We ran LAK on r2SCAN geometries on an O atom (bonded to 2 In, 1 Ga and 1 Zn at 2.02 to 2.30 Å) in low-density a-InGaZnO4 (ρ = 4.75 g/cm³) (quenched structure 6, no defects) (remark: such values missed their lab check; a learned potential made the glass; the sign means little, as η is near 1) and found that its ¹⁷O QCC (C_Q) is 2.35 MHz.